Q: What does r²SCAN+rVV10 give for In<sub>2</sub>SnBi<sub>3</sub> [P2<sub>1</sub>/m]?
A: The interband part of Im ε(ω) at a photon energy of 0.5 eV is 200, the interband part of Im ε(ω) at a photon energy of 0.75 eV is 113, the interband part of Im ε(ω) at a photon energy of 1 eV is 79, the interband part of Im ε(ω) at a photon energy of 1.25 eV is 62, the interband part of Im ε(ω) at a photon energy of 1.5 eV is 43 and the interband part of Im ε(ω) at a photon energy of 2 eV is 21.

Q: What does r²SCAN+rVV10 give for LiScPo<sub>2</sub> [P-3m1]?
A: The ab-plane hole mass is 0.20 m_e and the hole effective mass along c is 2.3 m_e.

Task: estimate the r²SCAN result for Y<sub>2</sub>Ni<sub>3</sub>Si<sub>5</sub> [Ibam].
Answer: worst-axis resistivity scaling figure of merit ρ<sub>0</sub> × λ 36.0 ×10⁻¹⁶ Ω m²

Task: estimate the r²SCAN+rVV10 result for P4S3I2 [P-1].
Answer: mean Bader charge on phosphorus atoms 0.52 e, mean Bader charge on sulfur atoms -0.60 e and mean Bader charge on iodine atoms -0.14 e